A neutral missing Se atom (site 3 of 3) in Y<sub>6</sub>ZnSe<sub>5</sub> (C2/m) (36-atom supercell, referenced to the pure elements) was studied in DFT-PBEsol, where its formation energy E<sub>f</sub> equals 4.22 eV. A neutral Si antisite on the N site (next to 2 Si) in SnGeSi<sub>4</sub>N<sub>8</sub> (I-4) (28-atom supercell, referenced to the pure elements) was studied in DFT (r2SCAN), where its formation energy E<sub>f</sub> equals 7.10 eV. Within vdW-DF-cx, a neutral missing S atom (next to 4 Zn) in CdZn<sub>4</sub>S<sub>2</sub>Te<sub>3</sub> (Cm) (30-atom supercell, referenced to the pure elements) (remark: doubtful: it includes the strain energy of another functional's geometry) is found to have a formation energy E<sub>f</sub> of 3.28 eV. A neutral Ar interstitial in Cu2ZnGeS2Se2 (Fmm2) (40-atom cell, from the pure elements) was studied in DFT (LDA) (remark: doubtful: it includes the strain energy of another functional's geometry), where its formation energy E<sub>f</sub> equals 3.03 eV. A neutral native Au interstitial in RbAuI<sub>4</sub>O<sub>12</sub> (P1) (36-atom supercell, referenced to the pure elements) was studied in DFT (r2SCAN), where its formation energy E<sub>f</sub> equals 1.17 eV. Within rMS-RPBEl, a neutral Se vacancy (next to 5 Ca and 1 Sc) in CaScSe2 (P4/nmm) (32-atom cell, from the pure elements) (remark: doubtful: it includes the strain energy of another functional's geometry) is found to have a formation energy E<sub>f</sub> of 3.93 eV. Within DFT (r2SCAN), a neutral Nb vacancy (site 4 of 4) in HfTaNb6 (Amm2) (32-atom cell, from the pure elements) is found to have a formation energy E<sub>f</sub> of 2.57 eV. A neutral Al antisite on the Ga site (site 4 of 4) in InGa<sub>4</sub>Al<sub>3</sub>N<sub>8</sub> (Cm) (32-atom supercell, referenced to the pure elements) was studied in r2SCAN+rVV10 (remark: doubtful: it includes the strain energy of another functional's geometry), where its formation energy E<sub>f</sub> equals -1.91 eV. A neutral missing Pd atom in SrCa<sub>8</sub>Pd<sub>6</sub> (R-3) (30-atom supercell, referenced to the pure elements) was studied in DFT (r2SCAN), where its formation energy E<sub>f</sub> equals 1.62 eV. Within DFT (LDA), a neutral In-on-Ti antisite in TiV3In2C2 (P3m1) (32-atom cell, from the pure elements) (remark: doubtful: it includes the strain energy of another functional's geometry) is found to have a formation energy E<sub>f</sub> of 3.71 eV. Within SevenNet-l3i5 (machine-learned potential), a neutral missing Cu atom in MgCu<sub>2</sub>Zn<sub>10</sub> (P-1) (26-atom supercell, referenced to the pure elements) is found to have a formation energy E<sub>f</sub> of 0.60 eV. Within DFT (r2SCAN), a neutral Pt vacancy (next to 2 Ni, 8 Pt and 2 Zn) in Pt6NiZn2 (Fmmm) (27-atom cell, from the pure elements) (remark: doubtful: the cells may be in different spin or electronic states, so their differences needn't come from the stated change) is found to have a formation energy E<sub>f</sub> of 1.09 eV.